First-principles data

When Ca4SO3 (space group Pm-3m) is calculated with revPBE+D3(BJ) (remark: doubtful: the cell and its end members may not have kept one structure), the mixing energy relative to CaO and CaS in the Fm-3m structure is 243.8 meV atom⁻¹.